{"formula": "Mg3ZnGa4", "sg": "Immm", "case": "(100) surface, 4.5 Å film", "xc": "HSE06 hybrid DFT", "remark": "doubtful: it includes the strain energy of another functional's geometry", "surface energy [J/m²]": 0.64}
{"formula": "La2Cu2O5", "sg": "#55", "case": "substitutional Y on the La site (Y_La), 1 of 8 replaced", "xc": "r2SCAN meta-GGA", "substitution energy [eV]": 0.15}
{"formula": "Ti4C3O", "sg": "#166", "xc": "r2SCAN meta-GGA", "volume [Å³ per atom]": 10.2}
{"formula": "Ta2W2Se7Te", "sg": "#6", "case": "neutral W vacancy defect (Vac_W) (next to 4 Se and 2 Te), 24-atom cell, chemical potentials of the pure elements", "xc": "r2SCAN meta-GGA", "remark": "doubtful: it includes the strain energy of another functional's geometry", "formation energy [eV]": 2.40}
{"formula": "Cs2MnSe2", "sg": "#72", "case": "neutral Mn vacancy defect (Vac_Mn), 30-atom cell, chemical potentials of the pure elements", "xc": "r2SCAN meta-GGA", "remark": "not the ground state", "formation energy [eV]": 2.79}
{"formula": "Sn4GeS4Se6", "sg": "Cm", "xc": "r²SCAN+D3(BJ)", "calculated band gap [eV]": 0.71}
{"formula": "Ti3In2", "sg": "#166", "case": "(10-11)-oriented surface, 11.7-Å-thick slab", "xc": "DFT (PBEsol)", "surface energy [J/m²]": 1.65}
{"formula": "Nb4WSi3", "sg": "#140", "case": "(101)-oriented surface, 4.5-Å-thick slab", "xc": "HSE06 hybrid DFT", "remark": "doubtful: it includes the strain energy of another functional's geometry", "surface energy [J/m²]": 2.44}
{"formula": "YScInN3", "sg": "P4/nmm", "xc": "r2SCAN meta-GGA", "lattice constant a [Å]": 3.336, "lattice constant c [Å]": 13.99, "density [g/cm³]": 6.199, "mean distance to the nearest neighbour [Å]": 2.263, "shortest distance between two atoms [Å]": 2.172}
{"formula": "Zr4SnC2Sb", "sg": "P-6m2", "case": "(11-20) surface, 5.1 Å film", "xc": "DFT (PBEsol)", "remark": "doubtful", "density of states within about 0.2 eV of the Fermi level [states/eV per atom]": 0.639}
{"formula": "ZrTiPd", "sg": "#129", "case": "(100)-oriented surface, 7.9-Å-thick slab", "xc": "r²SCAN+rVV10", "remark": "doubtful: the average over energy may be far from the value at the Fermi level itself, and can even change the other way", "density of states within about 0.2 eV of the Fermi level [states/eV per atom]": 0.937}
{"formula": "YbPd5", "sg": "#191", "xc": "DFT (PBEsol)", "remark": "doubtful: two programs disagree under PBEsol", "formation energy [eV per atom]": -0.42}
{"formula": "PdTe", "sg": "R-3m", "case": "neutral Te vacancy, 28-atom cell", "xc": "r2SCAN meta-GGA", "density of states within about 0.4 eV of the Fermi level [states/eV per atom]": 0.502}
{"formula": "Ni2InSnBi2", "sg": "P42/mcm", "xc": "PET-OMat-S (machine-learned potential)", "volume [Å³ per atom]": 22.6}
{"formula": "KSmF4", "sg": "Pnma", "xc": "OFR2", "net magnetic moment [μB per atom]": 0.83}
{"formula": "V4W5", "sg": "#12", "case": "(001)-oriented surface, 13.0-Å-thick slab", "xc": "HSE12s", "density of states within about 0.2 eV of the Fermi level [states/eV per atom]": 0.583}